Benchmark for UOsGa5 (P4/mmm)

### Lattice constant c
| source | value | notes |
|---|---|---|
| DFT (PBEsol) | 6.61 Å | calculated |
| experiment | 6.813 Å | HoGa5Co type |

### Lattice constant a
| source | value | notes |
|---|---|---|
| DFT (PBEsol) | 4.325 Å | calculated |
| experiment | 4.318 Å | HoGa5Co type |